At the GW (G₀W₀@r2SCAN) level, AgInTe2 [I-42m] ((110) biaxial strain, ε∥ = +1%, ε⊥ = 0) shows a theoretical bandgap of 1.81 eV. Experimentally, unstrained AgInTe2 (I-42d) has a band gap of 1.0 eV.
According to RPA@r2SCAN, BeH2 [I-42d] has a formation energy from the elements of -0.12 eV per atom. Experimentally, BeH2 (phase not stated) has a formation enthalpy of -4.6 kcal/mol (298.15 K).
According to LDA, Mg2BrI3 [Pm] (uniaxially strained by +3% along [010]) has an E_strained − E_unstrained of 3.769 meV atom⁻¹ and a uniaxial stress σ (positive in tension) of 1.276 GPa.
At the PET-OMat-S+D3(BJ) (machine-learned potential) level, In3GaB2Sb6 [P3m1] shows a formation energy from the elements of 0.31 eV per atom.
According to GGA-PBEsol, Ba3Lu2O7 [I4/mmm] ((110) biaxial strain, ε∥ = +2%, ε⊥ = 0) has a softest optical mode frequency at q = 0 (negative if unstable) of 24.57 cm-1.
According to HSE, RbK2NaCl4 [P2/m] has a formation energy from the elements of -2.01 eV per atom.
According to BEEF-vdW, Mg3Sc4Ir [P4/mmm] (remark: doubtful) has a maximum local spin moment of 0.168 Bohr magnetons.
According to GGA-PBEsol, Nb2CuGe [P4/mmm] has an average volume per atom of 15.2 Å³/atom.
At the PBEsol+D3 level, In3AlP3As [Pmm2] (remark: doubtful: it includes the strain energy of another functional's geometry) shows a formation energy from the elements of -0.28 eV per atom.
At the PBEsol on HSE06 bands + SOC level, Ga2AlP2As [P3m1] (biaxially strained by +2.4% in the (0001) plane) shows an isotropically averaged electron mobility μe at 300 K of 567.6 cm² V⁻¹ s⁻¹, an electron mobility (strain-plane average, 300 K) of 834.2 cm² V⁻¹ s⁻¹, a μe at 300 K (⊥ strained plane) of 34.44 cm² V⁻¹ s⁻¹, a hole mobility at 300 K averaged over x, y and z of 365.6 cm² V⁻¹ s⁻¹, a mean in-plane hole mobility at 300 K (plane of strain) of 158.6 cm² V⁻¹ s⁻¹ and a 300 K hole mobility in the direction normal to the strained plane of 779.5 cm² V⁻¹ s⁻¹.
At the HSE06+D3(BJ) level, Ga2Si4O11 [P-1] shows a theoretical Eg^dir of 5.636 eV, a Voigt–Reuss–Hill shear modulus of 32.98 GPa, an E_VRH of 84.88 GPa and an isotropic Poisson ratio (VRH) of 0.287.
At the GGA-PBEsol level, SnGe3Si8 [P3m1] (remark: without LO-TO splitting) shows a highest optical phonon frequency at Γ of 472 cm-1.
At the r²SCAN level, CoNiCuAl3 [P3m1] shows a theoretical bandgap of 0.00 eV.
At the r²SCAN level, NaFeO3 [R-3c] (remark: not the ground state) shows a softest optical mode frequency at q = 0 (negative if unstable) of -287.6 cm-1.
At the LDA level, ZrW2Mo2C5 [P3m1] (on the lattice of TaW2Mo2C5) shows an electronic DOS in a window of about ±0.2 eV centered on the Fermi energy of 0.373 states/eV per atom.
At the N12 level, Ga2TaAsO8 [Cmmm] (remark: doubtful: it includes the strain energy of another functional's geometry) shows a formation energy from the elements of -1.92 eV per atom.
According to r²SCAN, MgZnHgO3 [P2/m] has an average volume per atom of 11.9 Å³/atom.
At the BLYP level, Sr2Ca2SbBiO [I4mm] (+1% uniaxial strain along [001]) shows an average volume per atom of 30.0 Å³/atom.
According to PET-OMAD-S (machine-learned potential), Ti3ZnB4 [Pmmm] has an average volume per atom of 9.9 Å³/atom.
At the GGA-PBEsol level, Na2ZnSiS2Se2 [Fmm2] (biaxially strained by +2.4% in the (010) plane) (remark: without LO-TO splitting) shows a highest optical phonon frequency at Γ of 470 cm-1.
At the r²SCAN level, RbCuTe [P6_3/mmc] shows a crystallographic density Dx of 4.942 g/cm^3, an average nearest-neighbor distance of 2.961 Å, an a of 4.467 Å, a c-axis lattice parameter of 10.76 Å and a mean bond length between the Rb site and its 12 nearest neighbours of 3.726 Å.
According to PET-OMat-S (machine-learned potential), Hf3TaC2N2 [Cmmm] has a softest optical mode frequency at q = 0 (negative if unstable) of 74.58 cm-1.
At the r²SCAN level, KLiBe2As2 [P-3m1] shows an a of 3.823 Å, a c-axis lattice parameter of 8.930 Å, a crystallographic density Dx of 3.143 g/cm^3 and an average nearest-neighbor distance of 2.512 Å.
At the r2SCAN+rVV10 level, W2S3Te [Pm] (remark: doubtful: it includes the strain energy of another functional's geometry) shows a formation energy from the elements of -0.72 eV per atom.
According to HSE, LaIr3Pt2 [P6/mmm] (remark: without LO-TO splitting) has a highest optical phonon frequency at Γ of 206 cm-1.
According to GGA-PBEsol, La2CuAgGe2 [P-6m2] has a softest optical mode frequency at q = 0 (negative if unstable) of -56.65 cm-1.
According to HSE, CdHgZn2Te4 [Cm] (uniaxially strained by +1% along [100]) (remark: without LO-TO splitting) has a highest optical phonon frequency at Γ of 170 cm-1.
According to LMBJ, CO2 [R-3c] has a theoretical Eg^dir of 10.18 eV.
At the AM05 level, NbMoSi2 [Imm2] shows an electronic DOS in a window of about ±0.2 eV centered on the Fermi energy of 0.586 states/eV per atom and a mean Fermi velocity ⟨vF⟩ of 3.250 10⁵ m/s.
At the SevenNet-0 (machine-learned potential) level, CaB2HfO6 [R-3c] (biaxially strained by -3.6% in the (0001) plane) shows an average volume per atom of 11.2 Å³/atom.
At the GGA-PBEsol level, KCoO2 [P4/nmm] (remark: not the ground state; without LO-TO splitting) shows a highest optical phonon frequency at Γ of 749 cm-1.
According to BLYP, MgY2ScAs [P4/mmm] (remark: without LO-TO splitting) has a highest optical phonon frequency at Γ of 355 cm-1.